{"formula": "InGaZnO₄ in a low-density amorphous state at 5.24 g/cm³", "case": "O atom (bonded to 1 In, 1 Ga and 2 Zn at 1.86 to 2.22 Å), sample 2, generated by quenching, no defect introduced", "xc": "HSE06 on r2SCAN geometries", "remark": "such values missed their lab check; a learned potential made the glass", "¹⁷O QCC (C_Q) [MHz]": -3.76}